Simulation summary

Crystal & Symmetry & System & Functional & Remark & Result \\
\hline
TlAu$_2$PO$_4$ & No. 121 & - & HSEsol & - & theoretical smallest direct gap 1.981 eV; median energy of the optical transitions 7.203 eV \\
Pt-Pd-Co compound Pt$_4$PdCo$_7$ & No. 2 & - & PET-OMat-S (machine-learned potential) & without LO-TO splitting & highest zone-center phonon frequency 238 cm⁻¹ \\
C$_8$H$_8$O$_2$Se$_2$ & No. 2 & - & HSE06+D3 & - & theoretical band gap 1.82 eV \\
rhombohedral Na2PdI6 & R-3, rhombohedral & - & optB88-vdW & - & formation energy -0.98 eV per atom \\
lanthanum indium selenide (La$_5$InSe$_4$) & No. 87 & +2% strain applied along the [110] axis & r2SCAN meta-GGA & - & density of states within about 0.2 eV of the Fermi level 0.452 states/eV per atom; energy relative to the unstrained cell 2.971 meV/atom; uniaxial stress, positive in tension 1.617 GPa \\
CsGeBi & No. 186 & - & PET-OMat-S (machine-learned potential) & - & elastic constant C44 10.70 GPa; Poisson's ratio (Hill average) 0.274; longitudinal speed of sound in a polycrystal 2.275 km/s; transverse speed of sound in a polycrystal 1.269 km/s; elastic Debye temperature 122.5 K \\
ScYAsSb & No. 160 & - & DFT (PBEsol) & without LO-TO splitting & highest zone-center phonon frequency 242 cm⁻¹ \\
potassium lithium indium arsenide (KLiInAs) & No. 160 & - & DFT (PBEsol) & doubtful & mean electron effective mass 0.31 electron masses \\